| formula | symmetry | case | method | remark | result |
|---|---|---|---|---|---|
| methylated a-SiO2 slab modeling SiOCH, bearing 2.8 Si-CH3 groups and 1.4 OH groups per nm² | - | reaction [C4H10O3P]* + Ru(chd)(CO)3 → [C4H10O3P]Ru(chd)(CO)2* + CO (Ru(chd)(CO)3 = tricarbonyl(1,3-cyclohexadiene)ruthenium) at a full inhibitor layer of butylphosphonic acid (bound by BuPO3H2 + OH* → PC4H10O3* + H2O; 0.7 per nm²), cell footprint 1.45 nm² | r²SCAN+rVV10 | an unconfirmed saddle; one patch of a glass that a learned potential made; the slab may have a lower form | net Bader charge of the reacting O atom at the TS -1.51 e; net Bader charge of the reacting Ru atom at the TS 0.70 e; net Bader charge of the reacting C atom at the TS 1.10 e |
| gaseous 1-ethylcyclopentadiene (EtCpH) | - | C atom (bonded to 2 H and 2 C; C-C 1.50 Å), one molecule in free space | r²SCAN+rVV10 | - | d_C-H 1.10 Å |
| SiH2(NMe2)2 adsorbed on bare Mo(110) | - | intact molecule, surface coverage 0.89 nm^-2 | rev-vdW-DF2 | the same calculation in r2SCAN+rVV10 missed its lab check | adsorption energy (negative if bound) -3.18 eV |
| *CCH2CH2C + *O → *CCH2CHC + *OH on Ru(0001) | - | - | r²SCAN+rVV10//rev-vdW-DF2 | not checked against measurements | reaction energy E_rxn, non-interacting separate adsorbates 0.50 eV |
| SnS monolayer (SnS structure type) | - | biaxially strained by -4%, polar distortion removed, polar-phase cell retained | HSE06 on r²SCAN+rVV10 geometries | not checked against measurements | energy relative to the polar phase 43.82 meV per 4-atom cell |
| bare W(110) | - | reaction Hf(NMe2)4 → Hf(NMe2)3* + NMe2* (Hf(NMe2)4 = tetrakis(dimethylamido)hafnium) at a full inhibitor layer of trimethoxy(propyl)silane (bound by Si(nPr)(OMe)3 → SiC5H13O2* + CH2O* + ½ H2; 2.0 per nm²), 1.48 nm² cell | r²SCAN+rVV10 | the inhibitors move aside, over an unknown barrier | reacting Hf-N distance at the transition state 3.43 Å; reacting N-W distance at the transition state 2.03 Å |
| amorphous InGaZnO4 of low density (5.24 g/cm³) | - | O atom (of a hydroxyl; neighbours Zn at 2.03 Å (which has 4 O), Zn at 2.11 Å (4 O), Zn at 2.12 Å (4 O); H at 0.971 Å; 0.97 Å from the defect) at interstitial H (charge +1; as a hydroxyl; nearest metals Zn at 2.5 Å, Zn at 2.6 Å, Zn at 2.6 Å, In at 2.7 Å and In at 3.2 Å) | LAK with a full core hole on r²SCAN geometries | such values missed their lab check; a learned potential made the glass; includes a lasting rearrangement of the glass | O K-edge XANES onset shift (same atom, with defect minus without) 1.66 eV; defect-induced shift of the same atom's O K-edge absorption centroid 0.80 eV |
| a-InGaZnO (In:Ga:Zn = 1:3:2) | - | In atom (neighbours O at 2.09, 2.14, 2.16, 2.17 and 2.26 Å; nearest metal Zn at 3.03 Å; 5.8 Å from the defect) at an O vacancy holding one H (charge 0; as H on metal; the missing O was bonded to 2 Ga and 1 Zn; nearest metals Ga at 1.7 Å, Zn at 2.0 Å, Ga at 2.8 Å, Ga at 3.3 Å and Ga at 3.3 Å) | LAK on r²SCAN geometries | a learned potential made the glass; it may ionize in a larger cell; this form is never the stable one in HSE06 | spin-up minus spin-down s-electron count in the atomic PAW sphere 0.002 electrons; α minus β p-electron population in the atom's PAW sphere -0.001 electrons; n_d↑ − n_d↓ in the atom's PAW sphere 0.000 electrons |
| *SiBr2Cl → *SiBrCl + *Br on C54-TiSi2(111) (Si-terminated) | - | - | harmonic transition-state theory on r²SCAN+rVV10//rev-vdW-DF2 | the same calculation in rev-vdW-DF2 missed its lab check on barriers | log10 of the rate constant of the forward reaction in s⁻¹ at 200 °C 11.1; log10 of the rate constant of the forward reaction in s⁻¹ at 300 °C 11.4; log10 of the rate constant of the forward reaction in s⁻¹ at 400 °C 11.5; log10 k_b (s⁻¹ per site, unit coverages) at 300 °C 10.5 |
| GeF4 in solid form | - | I-43m molecular crystal with 1 formula unit in the primitive unit cell | r²SCAN+rVV10//rev-vdW-DF2 | the same calculation in rev-vdW-DF2 missed its lab check on differences between like compounds; melting and decomposition are ignored | log10(p_vap/Pa) at -175 °C -14.1; log10(p_vap/Pa) at -125 °C -4.8; log10(p_vap/Pa) at -75 °C -0.3; log10(p_vap/Pa) at 25 °C 4.1; T_sub(P_vap = 1 Torr) 242 K |
| Si–Ge bond cleavage in Si(GeH3)(OH)2-GeH3 (a cluster model of SiGe) by HF in aqueous solution | - | 3 added explicit waters, c(etchant) = 1 mol/L, along the associative path | r²SCAN-D4/SMD//B3LYP-D4 | this method missed its lab check; ωB97M-V's barriers for Ge and SiGe are far above those from measured etch rates | Gibbs energy of activation at 25 °C taken as the largest increase from the reactants or any preceding minimum 46.5 kJ mol⁻¹; decadic logarithm of the Eyring–Polanyi rate per bond in s⁻¹ at 25 °C with etchant at 1 mol dm⁻³ 4.7 |
| the reaction CH2OH* → HCHO* + H* on Si-terminated TaSi2(10-12) | - | - | r²SCAN+rVV10//rev-vdW-DF2 | not checked against measurements; the surface itself rearranges | reaction energy E_rxn, non-interacting separate adsorbates -0.65 eV |
| zinc-blende GaAs | F-43m | interstitial Ni, net spin 1 μB at charge +1 and 0 μB at charge 0, in a metastable form at charge 0 | DFT-HSE06 | - | donor level (0/+) above E_v 0.69 eV; donor level (0/+) below E_c 0.66 eV |
| Ag at the Σ5 (210)[001] symmetric tilt grain boundary in fcc Rh | - | 1.24 solute atoms per nm² | DFT-r2SCAN | this method missed its lab check | most negative segregation energy among the sites, from the most stable site in bulk Rh (negative = attractive) -0.81 eV |
| diamond cubic Si | - | As–vacancy pair (E center), charge +1, atom: Si with 3 Si at 2.34 to 2.36 Å and 1 As at 2.41 Å, 2.4 Å from the defect | PBEsol ΔSCF on r²SCAN geometries | such values missed their lab check; one k-point can split like atoms by about 0.3 eV; the frozen core may make Si's shifts 10 to 20% too large | binding-energy shift of the Si 2p photoemission peak from its position in the defect-free material 0.36 eV |
| Ag adatom on free-standing 1H-MoS2 monolayer with a θ = 21.8° 5-7 tilt GB featuring Mo-Mo bonds | - | at its adsorption site | r²SCAN+rVV10 | this method missed its lab check | atom-to-midplane distance of the sheet 2.43 Å |
| aqueous half-reaction [MoF(OH)3(H2O)2] + e⁻ ⇌ [MoF(OH)3(H2O)2]⁻ | - | - | PBE0-D3(BJ)/SMD//B3LYP-D4 with 12 explicit outer waters | the method's mean absolute error on like measurements is 0.19 V | standard potential E° vs. SHE -0.36 V |
| a-InGaZnO (In:Ga:Zn = 2:2:1) | - | Ga atom (bonded to 4 O at 1.84 to 1.88 Å), non-defective cell, melt-quench realization 2 | HSE06 on r²SCAN geometries | such values missed their lab check; a learned potential made the glass | C_Q(⁷¹Ga) 9.4 MHz |
| aqueous cleavage of the Zr-O bond of Zr(OH)3-OSi(OH)3 (a cluster model of a silicate of Zr) by water | - | model with 3 extra explicit waters, bond hydrolysis in pure water | LC-ωPBE-D3(BJ)/SMD//B3LYP-D4 | this method missed its lab check; the change with temperature is unreliable; the metal has fewer neighbors than in many solids, so may react far more easily than its film; the metal may hold too few waters; ωB97M-V's barriers on metals are below measured ones; forms with a further bridge, which can be much lower, were left out | log₁₀(k_TST/s⁻¹) per bond (pure H₂O, 80 °C) 5.3; log₁₀(k_TST/s⁻¹) per bond (pure H₂O, 160 °C) 6.4 |
| gas-phase reaction Sn(dmap)2 + H2O → Sn(OH)(dmap) + Hdmap | - | dmap: 1-dimethylamino-2-propoxo | transition-state theory on ωB97M(2)//PBE0-D3(BJ) | not checked against measurements; the saddle lies below the separated products; the barrier from the reactants' complex may be much higher | log10 k_eff (s⁻¹) per molecule at 100 Pa co-reactant pressure and 200 °C -2.3; log10 k_eff (s⁻¹) per molecule at 100 Pa co-reactant pressure and 300 °C -1.5; log10 k_eff (s⁻¹) per molecule at 100 Pa co-reactant pressure and 400 °C -0.9 |
| gas-phase reaction HfCpCl3 + SiF(OSiH3)3 → HfCpCl2F + SiCl(OSiH3)3 | - | second reactant: a molecular model of a fluoride; surface modeled: silica | ωB97M-V//ωB97X-D3(BJ) | not checked against measurements | ΔH_r(T = 298 K) 33.4 kJ mol⁻¹; reaction free energy ΔG at 100 °C and 1 bar 27.7 kJ mol⁻¹; reaction free energy ΔG at 200 °C and 1 bar 26.6 kJ mol⁻¹; reaction free energy ΔG at 300 °C and 1 bar 25.4 kJ mol⁻¹; reaction free energy ΔG at 400 °C and 1 bar 24.3 kJ mol⁻¹ |
| monoclinic ZrO2 | - | Al dopant on a Zr site, charge 0, spin 1/2, about C1 symmetry, nucleus: Zr with 7 O at 2.03 to 2.34 Å, 2.34 Å from the atom with the most spin | DFT-HSE06 | a lower, rearranged state exists; the isotropic part is numerically unsure by about 3 MHz; the isotropic part lacks core polarization | ⁹¹Zr principal hyperfine coupling constant of smallest magnitude 8.17 MHz; ⁹¹Zr principal hyperfine coupling constant of intermediate magnitude 8.59 MHz; largest-magnitude principal value of the ⁹¹Zr hyperfine tensor 10.3 MHz |
| gas-phase dissociative electron attachment e⁻ + BMe3(PH3) → BMe2(PH3)⁻ + CH3 | - | - | B2GP-PLYP-D3(BJ)//ωB97X-D3(BJ) | not checked against measurements | 0 K thermochemical limit for the reaction 3.20 eV |
| bare Cu(111) | - | reaction AlMe2(OiPr) → AlMe(OiPr)* + Me* (AlMe2(OiPr) = isopropoxodimethylaluminium) at a full inhibitor layer of acetic acid (bound by AcOH → C2H3O2* + ½ H2; 6.7 per nm²), less one molecule per cell,, 1.48 nm² cell, gas at 10 Pa | transition-state theory on r²SCAN+rVV10 | not checked against measurements; an unconfirmed saddle; the inhibitors move aside, over an unknown barrier; with estimated vibrations | log10 of the first-order pre-exponential factor for reaction of the adsorbed species in s⁻¹ at 250 °C 13.1; base-10 logarithm of the unimolecular rate constant from the adsorbed state in s⁻¹ at 250 °C 4.4 |
| cubic Y2O3 | Ia-3, cubic | Sc dopant on an Y site, at the 8a Wyckoff position, CN = 6 (O), d_avg = 2.28 Å, growth conditions most favourable for incorporation, Δμ(Sc) = -0.01 eV, Δμ(Y) = 0 eV, zero = pure element | r²SCAN with HSE06 band edges | not checked against measurements | defect formation energy at the valence band maximum (q = 0) 0.33 eV; defect formation energy at the valence band maximum (q = -2) 11.79 eV; ΔH_f (E_F = E_VBM + E_g/2) 0.33 eV |
| wurtzite GaN | P63mc, hexagonal | O interstitial, direction-averaged, q = -2, n_def = 1e20 cm⁻³, carrier-phonon scattering not included | PBEsol (partly with r²SCAN force constants) + T-matrix and Boltzmann transport | the same calculation in r2SCAN missed its lab check on dopants that give free carriers; the defect's scattering is probably a little low | lattice thermal conductivity κ_L at 300 K with the defect modeled as a massless force-constant perturbation 95.5 W m-1 K-1 |
| amorphous Al2O3 film surface with an areal OH density of 7.2/nm² | - | reaction [C2H5O]* + Mo(cht)(CO)3 → [C2H5O]Mo(cht)(CO)2* + CO (Mo(cht)(CO)3 = tricarbonyl(cycloheptatriene)molybdenum) at a full inhibitor layer of ethanol (bound by EtOH + OH* → C2H5O* + H2O; 5.4 per nm²), cell footprint 1.11 nm² | optB88-vdW//r²SCAN+rVV10 | not checked against measurements; one patch of a glass that a learned potential made; the separated products may be too high; the slab has a lower form | ΔE_rxn (separated reactants → separated products) 1.31 eV |
| metal–ferroelectric–metal stack (P4mm BaTiO3 (001) film, NiAl (001) electrodes with Ni termination, short-circuited) | - | 16 cation planes thick, ending in TiO2 below and BaO above, CsCl-type NiAl strained to fit the film, abrupt single-domain model, polarized toward the top interface, planes counted from the interface that the polarization points away from | r²SCAN+rVV10 | not checked against measurements | mean Bader charge per cation in cation plane 13 2.29 e; mean Bader charge per cation in cation plane 14 1.56 e; mean Bader charge per cation in cation plane 15 2.27 e; mean Bader charge per cation in cation plane 16 1.49 e |
| MgO in the B1 (NaCl) phase | - | epitaxial (001) film, -1% in-plane biaxial strain, I4/mmm symmetry | DFT-PBEsol | not checked against measurements | strain energy with respect to the stress-free structure 4.1 meV per formula unit; average in-plane stress σ_avg (> 0 for tension) -3.6 GPa |
| Mo_i in amorphous Ga2O3 | - | charge state +3, ground-state site in each structural model, averaged over models | DFT-r2SCAN | a learned potential made the glass | Bader charge of Mo 2.02 e; net magnetic moment (spin) 3 μ_B |
| surface reaction AlClF2* → AlClF* + F* on the Al-terminated γ-TiAl(110) surface | - | - | harmonic transition-state theory on rev-vdW-DF2 | this method missed its lab check on barriers | log10 of the rate constant of the forward reaction in s⁻¹ at 200 °C 5.9; log10 of the rate constant of the forward reaction in s⁻¹ at 300 °C 7.2; log10 of the rate constant of the forward reaction in s⁻¹ at 400 °C 8.1; log10 k_b (s⁻¹ per site, unit coverages) at 300 °C 10.7; log10 of the probability of reaction per surface impingement from the gas at 300 °C 0.0 |
| V_N near the interface of SiO2 and Si3N4, with SiO2 on top | - | within a-Si3N4, 3.1 Å beyond interface 1, first shell of 3 Si | DFT-r2SCAN | one site in one model; a metastable level in HSE06; the glass itself may hold the carrier; a nearby site is lower; a lower state of another sort isn't counted; the same calculation in HSE06 missed its lab check | Fermi level above the amorphous Si3N4 VBM at which charge states -1 and -2 have equal formation energy 3.34 eV |